Computed values

ordered BeSn0.5Ge0.5SbAs (C2, monoclinic) by r²SCAN -> theoretical smallest valence-to-conduction band gap at the same k-point 0.491 eV
Ga2STe2 (Imm2, orthorhombic) by HSE -> theoretical smallest valence-to-conduction band gap at the same k-point 2.422 eV
BaSn2S3 (I4/mmm, tetragonal) by HSE -> theoretical smallest valence-to-conduction band gap at the same k-point 0.794 eV, median energy of optical transitions 3.483 eV
ordered Hf0.5Zr0.5RhAs (P-4m2, tetragonal) by HSE -> theoretical smallest valence-to-conduction band gap at the same k-point 1.542 eV
Lu3ScS8 (P1, triclinic), in the unit cell of YLu3S8 by HSE -> theoretical smallest valence-to-conduction band gap at the same k-point 3.001 eV
ordered Sc0.5In0.5N (R-3m, rhombohedral), (0001) in-plane biaxial strain of -0.75% by r²SCAN -> theoretical smallest valence-to-conduction band gap at the same k-point 1.871 eV
La2Sr2S3OCl2 (Pm, monoclinic) by HSE -> theoretical smallest valence-to-conduction band gap at the same k-point 4.044 eV
SrPtWO6 (P312, trigonal) by HSE -> theoretical smallest valence-to-conduction band gap at the same k-point 3.530 eV